Simulation summary

## ordered Na0.25Li0.75Cl (space group Pm-3m)
GGA-PBEsol results
maximum zone-centre phonon frequency ω_max of the modelled cell: 285.7 cm⁻¹
ΔE_mix vs. Fm-3m NaCl and Fm-3m LiCl: 30.98 meV atom⁻¹

## Li8S3O (space group Pm-3m)
GGA-PBEsol results
maximum zone-centre phonon frequency ω_max of the modelled cell: 575.3 cm⁻¹

## Li8TeO3 (space group Pm-3m)
GGA-PBE results
maximum zone-centre phonon frequency ω_max of the modelled cell: 703.0 cm⁻¹

## L12 Pd3Au (space group Pm-3m)
GGA-PBEsol results
maximum zone-centre phonon frequency ω_max of the modelled cell: 209.1 cm⁻¹
mixing energy relative to Pd and Au in the Fm-3m structure: -47.21 meV atom⁻¹